First-principles data

When Y2HfTiO7 (Cm) is calculated with DFT (PBE), the harmonic average of the effective mass of holes over crystal directions is 1.557 m_0.